NiAgSb6 (C2/m) by r2SCAN+rVV10 -> Ni 3d PDOS per atom integrated over occupied states 8.9, centre of gravity of the occupied Ni 3d states with respect to the Fermi energy -2.47 eV, Ag 4d PDOS per atom integrated over occupied states 9.7, centre of gravity of the occupied Ag 4d states with respect to the Fermi energy -5.54 eV, Sb 5s PDOS per atom integrated over occupied states 1.8, centre of gravity of the occupied Sb 5s states with respect to the Fermi energy -9.43 eV
C32H20B2F20P2 (P-1) by r2SCAN+rVV10 -> P 3p PDOS per atom integrated over occupied states 2.7, occupied P 3p band centre relative to the VBM -3.08 eV, F 2p PDOS per atom integrated over occupied states 5.2, occupied F 2p band centre relative to the VBM -6.10 eV